rev-vdW-DF2 run on Bi3AsS2Te4 (R3m) finished: heat of formation = -0.20 eV/atom
r2SCAN run on GaCuSi2O6 (R3) finished: heat of formation = -2.20 eV/atom